Calculations on K2CaPbI6 (Fm-3m) with LDA yield a calculated Eg^dir of 2.933 eV. Calculations on H2KO3PTe (Cm, #8) with GW (G0W0 from PBE) yield a calculated Eg^dir of 5.447 eV. Calculations on ordered GeS0.2Te0.8 (R-3m, #166) with HSE06 yield a calculated Eg^dir of 0.430 eV and a median energy of optical transitions of 1.707 eV. With HSE06+D3(BJ), we obtain for ordered As2Te1.5S1.5 (Cm, #8) a calculated Eg^dir of 1.182 eV. With GW (G0W0 from HSE06), we obtain for ordered Sb2S1.5SeTe0.5 (P3m1, #156) a calculated Eg^dir of 0.833 eV. Calculations on MgHgZn3S5 (Imm2) (on the lattice of MgHgZn3Se5) with HSE06 yield a calculated Eg^dir of 1.960 eV. With r2SCAN+D3(BJ)-ATM, we obtain for C2H6N4Se2 (P21/c) (at 3 GPa) a calculated Eg^dir of 1.274 eV. Calculations on Ga2InSe2Te (P3m1, #156) with HSE06+D3 yield a calculated Eg^dir of 0.988 eV. Calculations on Mg2HgZnS4 (Cm) (on the lattice of Cd2HgZnS4) with r2SCAN yield a calculated Eg^dir of 1.590 eV. With LC-ωPBE, we obtain for orthorhombic S2Si (uniaxially strained by +2% along [001], zero transverse strain) a calculated Eg^dir of 9.851 eV. With vdW-DF-cx, we obtain for ordered Ge0.5Si0.5O2 (Fdd2, #43) (uniaxial strain ∥ [001]: +3%) a calculated Eg^dir of 3.941 eV. With N12-SX, we obtain for CoCuH6K2 (P-3m1, #164) a calculated Eg^dir of 2.616 eV. Calculations on B2BaGa2Se7 (R32, #155) with HSE06 yield a calculated Eg^dir of 2.106 eV. Calculations on AgAuCl6 (P312, #149) (+2.25% (0001) biaxial strain) with r2SCAN yield a calculated Eg^dir of 0.343 eV. With MS0, we obtain for C10H6Se2 (P-1, #2) (at 1.5 gigapascals) a calculated Eg^dir of 2.509 eV. Calculations on ordered Ga0.75Al0.125In0.125As0.875Sb0.125 (Cm, #8) (uniaxial strain ∥ [001]: -0.5%) with PBEsol yield a calculated Eg^dir of 0.239 eV. Calculations on AlNF (C2/m) (on the lattice of InNF) with r2SCAN+rVV10 yield a calculated Eg^dir of 1.270 eV. With HSE06, we obtain for MgSbS2I (C2/m) a calculated Eg^dir of 2.009 eV. Calculations on Al6MoO12 (R-3, #148) with GW (G0W0 from HSE06) yield a calculated Eg^dir of 4.696 eV. Calculations on Cl8Ge3 (F-43c, #219) with M05 yield a calculated Eg^dir of 5.420 eV. Calculations on Al3As2In3P4 (P3m1, #156) (+3% (0001) biaxial strain, out-of-plane dimension fixed) with HSE06 yield a calculated Eg^dir of 1.525 eV and a hole effective mass (harmonic mean over directions) of 0.270 m₀. Calculations on Al2AsBiH2Rb2 (Pm, #6) (uniaxial strain ∥ [010]: -1.6%) with HSE06 yield a calculated Eg^dir of 1.977 eV, an elastic strain energy of 1.251 meV atom⁻¹ and a longitudinal stress in uniaxial tension (+) or compression (−) of -0.943 GPa. Calculations on CdS6Zn5 (R3, #146) (uniaxial strain ∥ [11-20]: +1.5%) with WC yield a calculated Eg^dir of 1.933 eV. Calculations on Hf2O8PbZr (P-42m, #111) with HSE06 yield a calculated Eg^dir of 3.818 eV and a median energy of optical transitions of 9.482 eV.